Relaxed structures from a DFT study of these cases:
- an O vacancy with added H near the interface of amorphous Al2O3 on amorphous SiO2
- an O vacancy near the interface of amorphous Al2O3 on amorphous SiO2

They can include metastable forms and reference structures, such as a clean host or a free molecule. Learned potentials proposed many of the starting structures, and made any amorphous part.

A periodic cell (Al52HO147Si35, charge -1), relaxed in r2SCAN:
235
Lattice="11 0 0 0 11 0 0 0 24.3453" pbc="T T T"
Al 2.419 8.428 0
Al 5.349 1.076 0.064
Al 2.433 2.949 0.118
O 2.744 6.472 0.17
O 4.257 8.801 0.214
O 0.957 2.006 0.319
O 3.968 2.111 0.4
Si 8.741 5.304 0.428
H 6.17 7.087 0.638
O 2.384 10.357 0.559
Al 0.867 0.256 0.732
Al 10.414 2.825 0.864
Al 5.584 5.182 0.971
O 8.208 8.473 1.087
O 9.419 1.487 1.204
O 7.398 4.786 1.191
Al 9.924 7.823 1.193
O 9.521 6.144 1.625
Al 3.835 10.045 1.558
O 5.132 0.262 1.692
O 1.999 8.131 1.716
O 2.631 3.617 1.786
Al 2.429 6.434 1.992
Al 4.117 2.752 2.132
O 5.466 3.767 2.057
O 10.873 3.527 2.421
O 0.628 10.904 2.496
Al 8.494 1.212 2.599
O 10.584 8.541 2.596
Al 7.418 9.03 2.728
O 1.142 5.547 2.775
O 7.465 10.787 2.773
Al 10.29 5.179 2.915
Al 5.244 6.691 2.932
O 5.836 8.347 2.851
Al 1.297 9.249 2.891
Al 7.05 4.098 2.995
O 7.128 2.229 3.195
Al 1.497 3.728 3.166
O 3.097 9.968 3.168
Al 5.933 0.846 3.261
O 3.492 6.627 3.463
O 8.712 4.435 3.634
O 4.349 1.91 3.669
Al 0.316 0.898 3.923
O 1.634 2.03 3.909
O 9.588 1.319 3.993
O 6.231 5.5 4.008
O 8.407 8.36 4.02
O 10.21 6.244 4.319
Al 10.221 7.981 4.302
O 2.665 4.122 4.492
O 0.991 8.579 4.526
Al 3.848 10.354 4.693
O 5.554 10.818 4.692
Al 2.978 5.778 4.928
Al 3.11 2.373 5.001
Al 9.107 5.18 5.298
Al 9.373 2.345 5.419
O 10.841 3.272 5.448
O 0.236 10.907 5.467
O 2.969 0.568 5.644
O 3.541 8.866 5.636
Al 7.865 8.2 5.719
Al 6.187 5.915 5.778
O 8.334 3.635 6.032
O 4.364 5.728 5.952
O 7.985 6.384 5.982
Al 1.87 8.358 5.986
O 6.087 7.728 6.123
O 7.968 10.021 6.072
Al 6.505 0.02 6.224
O 1.952 6.63 6.23
O 9.825 8.334 6.168
Al 9.681 10.406 6.431
Al 1.57 0.161 6.605
O 6.535 1.647 6.666
O 3.5 2.981 6.717
O 10.252 5.468 6.721
O 9.448 1.213 6.76
Al 4.726 8.53 6.872
Al 10.948 3.928 7.032
O 6.093 4.592 7.083
Al 7.1 3.159 7.166
Al 4.331 4.546 7.338
O 5.622 9.978 7.276
O 1.66 9.525 7.376
Al 9.781 6.913 7.587
O 1.236 1.456 7.731
O 1.508 4.243 7.713
Al 1.812 5.95 7.92
O 10.106 10.464 8.187
Al 10.471 1.304 8.332
Al 2.477 2.809 8.253
O 10.102 3.102 8.389
O 3.514 5.857 8.419
O 0.404 6.956 8.495
O 8.744 8.108 8.534
O 3.986 8.742 8.52
O 8.677 5.683 8.764
O 7.355 3.272 8.984
O 4.245 3.599 9.02
Al 2.418 9.378 9.014
Al 5.698 9.591 9.008
Al 8.926 9.698 9.234
Al 8.963 4.043 9.356
Al 7.726 6.992 9.426
O 7.312 10.374 9.351
O 5.041 0.1 9.729
O 6.199 7.905 9.657
Al 5.828 3.636 9.854
O 1.902 2.733 9.951
O 2.408 10.849 9.98
O 10.807 1.028 10.187
Al 3.705 5.312 10.177
O 1.711 5.456 10.209
Al 0.644 6.887 10.259
O 1.885 8.202 10.315
O 5.609 5.269 10.447
Al 6.652 0.629 10.528
Al 1.558 1.236 10.808
O 9.514 9.857 10.848
O 9.76 4.159 10.911
O 8.271 1.212 10.96
O 5.898 2.388 11.129
Al 4.003 10.816 11.111
Si 9.635 0.403 11.221
O 7.773 6.744 11.165
O 3.992 6.856 11.16
O 10.315 7.26 11.24
Al 1.478 3.955 11.289
Al 5.85 6.954 11.256
Si 2.913 7.972 11.634
O 3.292 4.142 11.704
O 3.663 9.318 11.9
O 5.796 10.894 11.959
O 3.083 0.995 12.053
O 0.92 2.359 12.197
Si 9.039 7.073 12.18
O 7.566 3.973 12.262
Si 9.147 4.286 12.406
Si 6.415 2.943 12.62
O 0.885 4.931 12.647
O 10.174 0.61 12.736
O 1.978 7.364 12.785
O 6.009 7.734 12.838
O 9.234 5.744 13.08
O 8.574 8.254 13.176
Si 10.768 2.007 13.32
Si 3.682 4.01 13.296
O 9.701 3.183 13.418
O 5.285 3.842 13.354
Si 6.067 0.225 13.519
O 6.833 1.672 13.537
Si 1.635 5.973 13.587
Si 3.214 1.093 13.687
Si 7.079 8.397 13.839
O 3.081 2.674 14.017
O 3.069 5.302 14.063
O 4.62 0.484 14.194
O 6.86 9.999 14.162
O 2.079 0.178 14.374
O 0.703 6.411 14.809
O 0.166 1.777 14.861
O 7.083 7.71 15.305
Si 1.061 0.631 15.554
O 0.18 10.423 16.114
Si 0.024 6.516 16.25
O 9.824 5.452 16.478
O 10.416 7.998 16.483
O 1.938 1.27 16.729
Si 6.897 7.809 16.902
O 1.161 6.218 17.344
O 5.45 7.168 17.252
Si 10.711 9.38 17.259
O 7.08 9.393 17.358
O 8.199 1.164 17.601
O 7.873 6.751 17.643
O 1.619 3.646 17.709
Si 8.893 5.514 17.812
O 3.176 8.103 17.794
O 8.236 4.01 17.945
Si 1.869 2.109 18.091
O 9.449 9.939 18.074
Si 7.975 10.575 18.102
O 3.454 5.515 18.244
Si 1.873 5.135 18.287
Si 4.229 6.956 18.258
O 0.814 9.139 18.394
Si 8.064 2.514 18.576
O 3.277 1.974 18.88
Si 2.322 8.95 18.862
O 3.011 10.388 18.981
O 0.746 1.42 19.064
O 9.804 5.987 19.074
O 6.565 2.306 19.183
O 7.307 10.791 19.573
O 9.113 2.426 19.831
O 1.178 5.165 19.756
O 4.695 7.178 19.804
Si 3.401 0.675 19.852
Si 6.398 1.015 20.17
O 4.895 0.506 20.322
O 2.367 8.145 20.262
Si 10.744 5.661 20.364
Si 0.782 1.196 20.694
Si 3.673 7.545 21.027
O 2.33 0.851 21.07
O 10.76 0.095 21.25
Si 9.743 3.028 21.219
O 9.814 4.617 21.175
O 0.298 2.578 21.36
O 0.102 6.765 21.452
O 6.786 1.495 21.626
O 3.348 6.259 21.926
O 4.38 8.691 21.91
O 9.954 8.871 22.161
O 8.933 2.527 22.511
Si 0.153 7.87 22.623
Si 10.032 10.426 22.558
O 1.641 8.476 22.805
O 8.535 10.981 22.789
Si 7.804 1.418 22.866
O 6.634 8.707 23.221
Si 5.103 9.292 23.2
O 5.072 10.867 23.232
O 2.43 4.16 23.269
Si 3.366 5.463 23.34
O 4.877 5.076 23.745
O 8.226 6.461 23.716
O 10.831 10.533 23.933
O 10.798 7.431 24.134
O 6.934 1.711 24.181
O 9.75 4.176 24.328
Si 7.291 7.686 24.267

A periodic cell (Al52HO147Si35, net moment 1 μB), relaxed in r2SCAN:
235
Lattice="11 0 0 0 11 0 0 0 24.3453" pbc="T T T"
Al 2.405 8.436 0.021
Al 5.354 1.056 0.097
Al 2.467 2.939 0.142
O 2.797 6.423 0.226
O 4.242 8.755 0.249
O 1.001 1.985 0.337
Si 8.831 5.28 0.403
O 4.041 2.172 0.477
O 2.393 10.335 0.57
Al 0.877 0.239 0.744
H 6.198 6.978 0.709
Al 5.782 5.121 0.821
Al 10.457 2.818 0.85
O 8.196 8.436 1.103
O 9.432 1.504 1.183
O 7.487 4.685 1.155
Al 9.931 7.814 1.211
O 9.525 6.123 1.641
Al 3.843 10.029 1.568
O 5.142 0.219 1.701
O 1.925 8.095 1.713
O 2.615 3.672 1.79
Al 2.344 6.401 1.983
O 5.407 4.018 2.13
Al 4.131 2.879 2.176
O 10.875 3.533 2.411
O 0.633 10.895 2.503
Al 8.491 1.235 2.568
O 10.55 8.556 2.617
Al 7.432 9.049 2.741
O 5.846 8.339 2.8
O 7.475 10.802 2.773
O 1.123 5.545 2.869
Al 1.28 9.238 2.905
Al 7.083 4.11 3.013
Al 10.278 5.166 2.954
Al 5.313 6.713 3.041
O 7.084 2.257 3.092
Al 5.919 0.846 3.249
Al 1.481 3.706 3.194
O 3.099 9.914 3.167
O 3.56 6.506 3.333
O 4.381 1.956 3.65
O 8.72 4.415 3.656
Al 0.302 0.894 3.922
O 1.634 2.014 3.906
O 9.575 1.345 3.975
O 6.304 5.559 4.003
O 8.379 8.354 4.037
O 10.171 6.255 4.33
Al 10.205 7.987 4.326
O 2.69 4.096 4.475
O 0.995 8.55 4.529
Al 3.845 10.312 4.696
O 5.544 10.806 4.67
Al 2.98 5.757 4.894
Al 3.123 2.352 5.001
Al 9.116 5.182 5.335
Al 9.38 2.357 5.419
O 10.839 3.308 5.419
O 0.231 10.9 5.452
O 2.972 0.544 5.619
O 3.545 8.82 5.626
Al 6.21 5.924 5.812
Al 7.874 8.21 5.752
O 4.387 5.708 5.889
O 8.334 3.641 6.035
O 7.994 6.39 6.019
Al 1.864 8.333 6
O 6.083 7.732 6.117
O 7.965 10.031 6.072
Al 6.498 0.02 6.214
O 1.968 6.6 6.209
O 9.822 8.348 6.165
Al 9.68 10.414 6.436
Al 1.57 0.152 6.594
O 6.538 1.659 6.604
O 9.465 1.223 6.75
O 3.518 2.961 6.699
O 10.269 5.468 6.733
Al 4.722 8.523 6.889
Al 10.973 3.926 7.027
O 6.096 4.591 7.073
Al 7.101 3.153 7.165
Al 4.332 4.538 7.315
O 5.609 9.983 7.264
O 1.666 9.521 7.366
Al 9.785 6.903 7.614
O 1.245 1.458 7.707
O 1.54 4.232 7.689
Al 1.825 5.938 7.94
O 10.11 10.47 8.183
Al 10.486 1.307 8.337
Al 2.501 2.797 8.252
O 10.114 3.107 8.376
O 3.545 5.863 8.384
O 0.418 6.97 8.483
O 8.741 8.114 8.523
O 3.982 8.748 8.522
O 8.686 5.689 8.765
O 7.359 3.272 8.971
O 4.251 3.593 8.995
Al 2.417 9.387 9.02
Al 5.702 9.605 9.006
Al 8.927 9.705 9.233
O 7.315 10.388 9.332
Al 8.972 4.043 9.352
Al 7.727 6.998 9.427
O 6.201 7.915 9.642
O 5.046 0.115 9.718
Al 5.83 3.64 9.847
O 1.905 2.732 9.938
O 2.414 10.863 9.968
O 10.817 1.032 10.18
Al 3.718 5.326 10.161
O 1.725 5.464 10.151
Al 0.649 6.896 10.258
O 1.885 8.211 10.314
O 5.612 5.279 10.422
Al 6.659 0.642 10.523
Al 1.566 1.243 10.815
O 9.514 9.865 10.844
O 8.282 1.224 10.942
O 9.776 4.16 10.899
O 5.902 2.395 11.118
O 3.992 6.864 11.148
Al 4.015 10.83 11.109
Si 9.642 0.412 11.216
O 7.766 6.75 11.162
O 10.303 7.267 11.216
Al 1.483 3.963 11.266
Al 5.849 6.966 11.252
Si 2.919 7.984 11.632
O 3.295 4.156 11.681
O 3.677 9.327 11.882
O 5.803 10.906 11.95
O 3.081 0.997 12.052
O 0.926 2.375 12.191
O 7.577 3.977 12.236
Si 9.038 7.08 12.175
Si 9.158 4.291 12.395
Si 6.422 2.956 12.61
O 0.887 4.97 12.595
O 10.183 0.621 12.727
O 1.981 7.385 12.784
O 6.005 7.751 12.826
O 9.241 5.75 13.066
O 8.572 8.257 13.173
Si 10.776 2.016 13.318
O 5.291 3.864 13.33
Si 3.686 4.023 13.278
O 9.712 3.196 13.412
Si 6.075 0.238 13.512
O 6.84 1.685 13.526
Si 1.631 5.986 13.571
Si 3.22 1.103 13.688
Si 7.076 8.407 13.834
O 3.09 2.687 14.002
O 3.062 5.31 14.041
O 4.628 0.496 14.185
O 6.869 10.011 14.152
O 2.091 0.191 14.386
O 0.687 6.398 14.792
O 0.17 1.779 14.858
O 7.061 7.718 15.297
Si 1.059 0.632 15.558
O 0.182 10.413 16.105
Si 0.006 6.509 16.233
O 9.807 5.445 16.469
O 10.398 7.992 16.464
O 1.913 1.265 16.753
Si 6.877 7.813 16.895
Si 10.694 9.372 17.243
O 1.146 6.218 17.329
O 5.429 7.18 17.257
O 7.059 9.395 17.355
O 8.169 1.169 17.606
O 7.851 6.748 17.63
O 1.607 3.649 17.715
Si 8.872 5.514 17.799
O 3.159 8.12 17.818
O 8.217 4.009 17.955
Si 1.854 2.114 18.107
O 9.433 9.945 18.051
Si 7.957 10.574 18.095
O 3.437 5.527 18.25
Si 1.857 5.141 18.279
Si 4.211 6.966 18.263
O 0.777 9.117 18.396
Si 8.043 2.513 18.584
O 3.267 1.978 18.892
Si 2.283 8.953 18.878
O 2.945 10.401 19.02
O 0.735 1.444 19.103
O 9.783 5.996 19.06
O 6.553 2.303 19.217
O 7.3 10.781 19.576
O 9.097 2.418 19.838
O 1.161 5.177 19.75
O 4.674 7.181 19.817
Si 3.381 0.685 19.869
Si 6.382 0.994 20.176
O 4.878 0.48 20.319
Si 10.722 5.667 20.344
O 2.336 8.148 20.284
Si 0.776 1.212 20.728
Si 3.647 7.547 21.028
O 2.331 0.894 21.106
Si 9.71 3.039 21.22
O 9.793 4.626 21.163
O 10.785 0.079 21.292
O 0.255 2.572 21.413
O 0.07 6.769 21.443
O 6.748 1.437 21.653
O 3.326 6.268 21.949
O 4.348 8.684 21.936
O 9.924 8.866 22.202
O 8.863 2.578 22.51
Si 0.118 7.846 22.631
Si 10.035 10.423 22.587
O 8.551 0.006 22.831
O 1.609 8.436 22.847
Si 7.786 1.426 22.873
Si 5.071 9.264 23.227
O 2.492 4.129 23.276
Si 3.381 5.458 23.34
O 6.587 8.638 23.275
O 5.052 10.838 23.284
O 4.923 5.116 23.71
O 8.203 6.411 23.723
O 10.83 10.498 23.974
O 10.745 7.366 24.132
O 6.921 1.72 24.2
O 9.86 4.187 24.289
Si 7.3 7.644 24.291

A periodic cell (Al52HO147Si35, net moment 1 μB), relaxed in r2SCAN:
235
Lattice="11 0 0 0 11 0 0 0 24.3453" pbc="T T T"
Al 2.624 2.92 0.125
Al 5.345 0.834 0.179
O 1.096 2.055 0.3
Al 6.298 3.726 0.313
Si 9.015 5.178 0.319
O 4.29 8.753 0.263
O 2.563 10.573 0.439
O 4.195 2.124 0.489
O 3.382 6.089 0.488
Al 1.034 0.318 0.753
Al 10.565 2.863 0.847
O 8.228 8.599 1.048
O 9.375 1.67 1.129
O 7.793 4.303 1.059
H 6.398 6.686 1.057
Al 9.781 7.872 1.119
O 2.087 8.123 1.547
O 9.518 6.101 1.577
O 5.26 0.141 1.794
O 2.696 3.593 1.777
O 5.566 3.929 1.885
Al 4.445 9.556 1.918
Al 2.558 6.466 1.988
Al 4.223 2.901 2.222
O 10.956 3.602 2.399
O 10.695 8.459 2.497
Al 7.557 9.126 2.531
O 0.768 10.883 2.484
Al 8.557 1.299 2.577
O 5.785 8.517 2.611
O 1.286 5.603 2.849
Al 1.381 9.183 2.825
O 7.555 10.87 2.831
Al 10.344 5.23 2.914
Al 7.139 4.171 2.961
O 7.143 2.301 3.13
Al 1.564 3.738 3.169
O 3.237 9.778 3.193
Al 6.001 0.871 3.34
O 3.696 6.661 3.406
O 8.764 4.474 3.626
Al 5.431 7.097 3.648
O 4.479 1.999 3.69
Al 0.4 0.868 3.912
O 9.695 1.38 3.914
O 1.689 2.041 3.901
O 6.303 5.532 3.929
O 8.435 8.33 3.852
Al 10.278 7.998 4.219
O 10.232 6.266 4.316
O 2.804 4.115 4.415
O 1.065 8.552 4.471
O 5.547 10.785 4.694
Al 3.869 10.241 4.779
Al 2.98 5.789 4.859
Al 3.161 2.35 4.998
Al 9.111 5.199 5.296
O 6.006 7.749 5.255
Al 9.431 2.357 5.375
O 10.872 3.32 5.412
O 0.27 10.883 5.423
Al 7.889 8.223 5.524
O 2.986 0.524 5.611
O 3.57 8.752 5.697
Al 6.217 5.893 5.838
O 4.38 5.751 5.891
O 8.003 10.012 5.922
O 8.323 3.607 5.973
O 7.962 6.445 6.015
Al 1.867 8.321 5.991
O 9.838 8.365 6.057
O 1.935 6.576 6.175
Al 6.515 10.904 6.235
Al 9.701 10.37 6.372
Al 1.579 0.138 6.593
O 9.477 1.196 6.681
O 6.527 1.535 6.678
O 3.475 2.967 6.684
O 10.22 5.46 6.71
Al 4.81 8.18 6.879
Al 10.937 3.924 7.022
O 6.059 4.47 6.966
Al 7.104 3.067 7.122
O 5.779 9.644 7.174
Al 4.31 4.529 7.301
O 1.635 9.507 7.351
Al 9.732 6.891 7.592
O 1.23 1.443 7.695
O 1.494 4.223 7.694
Al 1.786 5.929 7.905
O 10.073 10.448 8.136
Al 2.466 2.794 8.248
Al 10.459 1.28 8.297
O 10.067 3.079 8.343
O 3.494 5.839 8.368
O 0.38 6.953 8.45
O 8.699 8.095 8.485
O 3.971 8.762 8.502
O 8.65 5.671 8.739
O 7.333 3.262 8.931
O 4.218 3.578 8.968
Al 2.414 9.375 8.992
Al 5.652 9.541 8.954
Al 8.877 9.688 9.18
O 7.275 10.39 9.249
Al 8.941 4.029 9.332
Al 7.646 6.979 9.37
O 5.009 0.088 9.644
O 6.177 7.949 9.724
Al 5.803 3.631 9.803
O 1.869 2.719 9.933
O 2.383 10.854 9.947
O 10.783 1.008 10.146
Al 3.679 5.314 10.146
O 1.686 5.453 10.155
Al 0.62 6.89 10.224
O 1.86 8.197 10.281
Al 6.622 0.622 10.442
O 5.579 5.268 10.383
Al 1.527 1.221 10.798
O 9.458 9.845 10.795
O 8.241 1.21 10.886
O 9.781 4.133 10.871
O 5.864 2.383 11.068
O 7.745 6.702 11.12
O 3.962 6.84 11.138
Al 3.985 10.817 11.06
Si 9.594 0.39 11.167
Al 5.823 6.95 11.242
O 10.286 7.248 11.196
Al 1.44 3.949 11.258
Si 2.894 7.973 11.599
O 3.264 4.139 11.658
O 3.652 9.315 11.85
O 5.769 10.903 11.886
O 3.041 0.958 12.049
Si 9.007 7.046 12.129
O 0.889 2.339 12.186
O 7.565 3.953 12.166
Si 9.143 4.266 12.361
Si 6.401 2.944 12.549
O 0.867 4.937 12.613
O 10.125 0.589 12.685
O 1.953 7.375 12.753
O 5.977 7.719 12.82
O 9.216 5.722 13.036
O 8.549 8.225 13.133
Si 3.674 4.019 13.247
Si 10.725 1.97 13.294
O 5.282 3.859 13.283
Si 6.062 0.231 13.445
O 9.677 3.166 13.39
O 6.826 1.677 13.467
Si 1.621 5.981 13.549
Si 3.212 1.097 13.678
Si 7.059 8.401 13.788
O 3.087 2.684 13.982
O 3.058 5.309 14.016
O 4.629 0.487 14.148
O 6.867 10.01 14.08
O 2.12 0.222 14.476
O 0.089 1.699 14.84
O 0.693 6.422 14.779
O 7.031 7.746 15.27
Si 1.039 0.649 15.603
Si 0.023 6.539 16.218
O 0.273 10.379 16.204
O 9.847 5.444 16.459
O 10.368 8.002 16.475
O 1.773 1.382 16.822
Si 6.889 7.875 16.859
O 1.195 6.317 17.305
O 5.428 7.339 17.305
Si 10.712 9.342 17.305
O 7.13 9.455 17.303
O 8.222 1.217 17.649
O 7.826 6.756 17.56
O 1.78 3.794 17.736
Si 8.875 5.556 17.756
O 8.223 4.053 17.974
O 3.253 8.399 18.004
O 9.473 9.985 18.104
Si 7.998 10.612 18.092
Si 1.869 2.252 18.151
Si 1.905 5.294 18.309
O 3.458 5.762 18.382
Si 4.265 7.181 18.375
O 0.73 8.97 18.495
Si 8.04 2.562 18.609
O 3.299 1.962 18.856
O 9.781 6.117 18.985
Si 2.207 8.983 19.08
O 6.535 2.316 19.212
O 0.749 1.772 19.253
O 2.582 10.492 19.439
O 7.274 10.79 19.552
O 1.132 5.28 19.747
O 9.05 2.508 19.908
O 4.798 7.355 19.923
Si 3.313 0.804 19.986
Si 6.334 0.984 20.131
O 4.831 0.458 20.287
Si 10.693 5.828 20.288
O 2.365 8.028 20.391
Si 0.796 1.487 20.866
O 9.731 4.816 21.106
Si 3.751 7.645 21.136
O 2.386 1.32 21.244
Si 9.596 3.249 21.257
O 0.013 6.971 21.341
O 10.943 0.23 21.389
O 6.672 1.399 21.634
O 0.092 2.733 21.617
O 4.231 8.948 21.99
O 3.715 6.381 22.162
O 9.953 9.068 22.217
O 8.547 2.958 22.471
Si 0.05 7.929 22.635
Si 10.125 10.595 22.659
Si 7.731 1.608 22.795
O 8.688 0.34 22.877
O 1.573 8.415 22.941
O 6.249 7.829 23.114
O 3.111 4.022 23.236
Si 5.207 9.069 23.263
O 5.734 10.555 23.448
Si 3.826 5.428 23.455
O 5.588 5.152 23.645
O 8.111 6 23.577
Si 6.646 6.545 23.976
O 10.548 7.304 24.02
O 6.695 2.035 24.08
O 10.89 10.596 24.058
O 10.177 4.223 24.178
Al 2.455 8.9 24.32

A periodic cell (Al52HO147Si35, net moment 1 μB), relaxed in r2SCAN:
235
Lattice="11 0 0 0 11 0 0 0 24.3453" pbc="T T T"
Al 2.523 8.498 0.002
Al 5.235 0.961 0.146
Al 2.47 2.989 0.151
O 3.018 6.309 0.225
O 4.373 8.661 0.184
Al 6.162 3.854 0.257
Si 8.972 5.181 0.314
O 1.07 1.967 0.412
O 3.99 2.127 0.501
O 2.635 10.275 0.624
H 6.206 6.768 0.704
Al 1.143 0.202 0.775
Al 10.501 2.782 0.865
O 7.691 4.393 0.995
O 9.25 1.655 1.122
O 8.143 8.336 1.081
Al 9.892 7.766 1.196
O 9.535 6.055 1.598
O 1.986 8.024 1.646
O 5.194 0.189 1.744
O 2.658 3.73 1.797
Al 4.191 9.684 1.761
O 5.561 3.796 1.915
Al 2.416 6.315 1.923
Al 4.136 2.885 2.204
O 10.893 3.495 2.429
O 0.737 10.845 2.492
Al 8.516 1.238 2.59
O 5.648 8.519 2.626
O 10.566 8.524 2.574
Al 7.377 9.049 2.657
O 1.135 5.533 2.831
Al 5.298 6.691 2.823
O 7.51 10.795 2.754
Al 7.105 4.112 2.935
Al 10.298 5.147 2.931
Al 1.348 9.158 2.868
O 7.135 2.241 3.184
Al 1.493 3.707 3.202
O 3.151 9.811 3.204
Al 5.946 0.866 3.289
O 3.566 6.51 3.325
O 8.722 4.416 3.622
O 4.414 1.985 3.678
Al 0.379 0.839 3.906
O 9.658 1.314 3.936
O 1.677 2.002 3.884
O 6.255 5.533 3.896
O 8.303 8.314 3.957
O 10.171 6.247 4.295
Al 10.197 7.975 4.275
O 2.703 4.096 4.476
O 0.994 8.519 4.502
Al 3.852 10.288 4.725
O 5.549 10.797 4.676
Al 2.989 5.771 4.868
Al 3.137 2.352 5.01
Al 9.106 5.174 5.295
Al 9.42 2.347 5.369
O 10.873 3.308 5.391
O 0.265 10.87 5.443
O 2.982 0.539 5.623
Al 6.187 5.907 5.721
Al 7.854 8.194 5.692
O 3.534 8.81 5.66
O 4.379 5.71 5.882
O 7.966 6.37 5.947
O 8.361 3.614 6.002
Al 1.849 8.323 5.987
O 7.969 10.019 6.029
O 6.07 7.724 6.052
O 9.802 8.34 6.104
Al 6.506 0.002 6.22
O 1.96 6.59 6.192
Al 9.685 10.399 6.4
Al 1.583 0.138 6.601
O 6.541 1.635 6.628
O 9.487 1.211 6.7
O 3.516 2.958 6.703
O 10.255 5.466 6.699
Al 4.728 8.485 6.892
Al 10.966 3.927 7.001
O 6.1 4.571 7.011
Al 7.116 3.145 7.13
Al 4.342 4.536 7.298
O 5.623 9.947 7.257
O 1.657 9.505 7.371
Al 9.788 6.892 7.594
O 1.249 1.448 7.703
O 1.526 4.227 7.687
Al 1.83 5.932 7.909
Al 2.494 2.798 8.249
O 10.096 10.465 8.154
Al 10.484 1.299 8.308
O 10.108 3.097 8.348
O 3.544 5.862 8.369
O 0.42 6.954 8.462
O 8.743 8.107 8.491
O 3.986 8.742 8.526
O 8.694 5.683 8.738
O 7.36 3.278 8.945
O 4.25 3.602 8.989
Al 2.42 9.38 9.017
Al 5.692 9.596 9.001
Al 8.918 9.698 9.206
Al 8.974 4.036 9.33
O 7.306 10.38 9.323
Al 7.731 6.99 9.4
O 6.205 7.902 9.616
O 5.035 0.108 9.713
Al 5.837 3.638 9.826
O 1.91 2.721 9.94
O 2.41 10.855 9.973
Al 3.718 5.313 10.145
O 1.73 5.451 10.15
O 10.811 1.027 10.159
Al 0.656 6.881 10.235
O 1.887 8.198 10.3
O 5.618 5.275 10.404
Al 6.65 0.639 10.507
Al 1.555 1.232 10.813
O 9.512 9.857 10.815
O 8.274 1.217 10.924
O 9.779 4.15 10.88
O 5.901 2.399 11.102
O 7.774 6.741 11.134
O 3.995 6.85 11.134
Al 4.007 10.826 11.113
Si 9.635 0.403 11.19
Al 5.853 6.959 11.225
O 10.311 7.255 11.188
Al 1.485 3.955 11.265
Si 2.923 7.97 11.617
O 3.295 4.149 11.68
O 3.683 9.311 11.868
O 5.792 10.918 11.941
O 3.056 0.962 12.085
Si 9.045 7.071 12.145
O 0.919 2.362 12.191
O 7.579 3.981 12.214
Si 9.162 4.284 12.376
Si 6.421 2.964 12.591
O 0.883 4.957 12.598
O 10.175 0.604 12.704
O 1.981 7.377 12.769
O 6.018 7.767 12.786
O 9.245 5.745 13.045
O 8.588 8.259 13.133
Si 10.762 1.995 13.308
O 5.295 3.873 13.319
Si 3.687 4.027 13.275
O 9.706 3.184 13.396
Si 6.085 0.249 13.498
O 6.845 1.698 13.509
Si 1.623 5.986 13.563
Si 3.228 1.104 13.717
Si 7.093 8.421 13.787
O 3.1 2.692 14.006
O 3.054 5.311 14.04
O 6.896 10.023 14.116
O 4.647 0.501 14.192
O 2.132 0.222 14.501
O 0.67 6.421 14.774
O 0.131 1.738 14.852
O 7.078 7.729 15.248
Si 1.046 0.659 15.623
Si 10.988 6.548 16.213
O 0.236 10.405 16.195
O 9.802 5.466 16.457
O 10.352 8.02 16.458
O 1.789 1.367 16.848
Si 6.88 7.864 16.837
O 5.402 7.305 17.192
O 1.146 6.31 17.302
O 7.105 9.447 17.278
Si 10.694 9.356 17.299
O 7.804 6.767 17.587
O 8.205 1.216 17.651
O 1.656 3.774 17.764
Si 8.849 5.557 17.773
O 3.221 8.337 17.911
O 8.194 4.053 17.964
O 9.444 9.977 18.099
Si 7.968 10.605 18.081
Si 1.815 2.238 18.184
Si 1.861 5.281 18.297
O 3.429 5.701 18.27
Si 4.24 7.12 18.267
O 0.731 8.995 18.474
Si 8.02 2.565 18.611
O 3.24 2.01 18.921
O 9.76 6.089 19.012
Si 2.231 8.972 19.013
O 6.519 2.313 19.214
O 0.69 1.699 19.251
O 2.657 10.482 19.313
O 7.223 10.772 19.526
O 1.14 5.333 19.76
O 4.794 7.263 19.799
O 9.036 2.537 19.904
Si 3.289 0.788 19.985
Si 6.321 0.982 20.136
O 4.808 0.498 20.322
Si 10.693 5.843 20.316
O 2.398 8.043 20.333
Si 0.731 1.409 20.864
Si 3.776 7.544 21.041
O 2.311 1.187 21.243
O 9.778 4.808 21.155
Si 9.589 3.241 21.27
O 10.828 0.177 21.373
O 10.976 7.011 21.361
O 6.732 1.363 21.621
O 0.065 2.668 21.626
O 4.383 8.777 21.899
O 3.614 6.265 22.001
O 9.89 9.047 22.351
O 8.535 2.963 22.483
Si 0.084 7.963 22.658
Si 10.082 10.601 22.712
Si 7.699 1.633 22.843
O 1.607 8.471 22.892
O 8.652 0.349 22.997
O 2.621 4.099 23.226
O 6.669 8.443 23.179
Si 5.219 9.18 23.195
O 5.368 10.754 23.319
Si 3.619 5.36 23.352
O 5.132 4.808 23.624
O 8.27 6.289 23.675
O 6.611 2.1 24.066
O 10.707 7.363 24.105
O 10.945 10.626 24.053
O 10.117 4.179 24.22
Si 7.272 7.438 24.279
